First-principles data

tetragonal RuIrCuAl in P4mm | HISS+SOC | calculated electronic band gap 0.00 eV
HfTiS2Se2 in C2/m | rVV10 | calculated electronic band gap 0.00 eV